r2SCAN predicts that Ti$_5$Mo (No. 123) has a R at λ = 450 nm of 50 %, a R at λ = 550 nm of 49 %, a R at λ = 633 nm of 53 % and a R at λ = 650 nm of 54 %.